Sn3Se4TeS in #8
functional: vdW-DF3-opt2
ΔE_f: -0.32 eV atom⁻¹

Zr2N in #141, +4.5% biaxial strain in the (001) plane
functional: r²SCAN+SOC
calculated electronic band gap: 0.00 eV

CaSrRb2As2 in #115
functional: SOGGA
calculated electronic band gap: 0.96 eV

IrSrGe3 in #107
functional: PET-OMat-S (machine-learned potential)
volume: 20.8 Å³/atom

AlPSe3 in #12
functional: HSE06+D3(BJ)
calculated electronic band gap: 1.46 eV

LaAcCs2TeS3 in #6, on the lattice of Cs2AcLaSeS3
functional: HSE
calculated minimum vertical band gap: 2.613 eV

LiRhSe2 in R-3m
functional: GGA-PBEsol
C13: 36.71 GPa
C33: 59.55 GPa
C44: 18.06 GPa
50th-percentile optical transition energy: 2.140 eV
ν_H: 0.308
longitudinal wave speed c_L in a polycrystal: 3.874 km/s

Ga5AlPAs5 in P3m1
functional: GGA-PBEsol
remark: without LO-TO splitting
highest optical phonon frequency at Γ: 374 cm^-1

BiInS3 in #62
functional: SOGGA
ΔE_f: -0.49 eV atom⁻¹

AlGa3PAs3 in #160, +2.4% biaxial strain in the (11-20) plane
functional: LDA
remark: doubtful: the result may owe much to the strain of another method's geometry
calculated electronic band gap: 0.29 eV

Zn3PbSe2Te2 in #8, on the lattice of CdZn3Se2Te2
functional: DD-r²SCANH
calculated electronic band gap: 1.65 eV

AlSrO3 in #221
functional: LDA
volume: 10.5 Å³/atom